DFT results

orthorhombic BiInMg [Pnma] by PBEsol → bulk modulus 37 GPa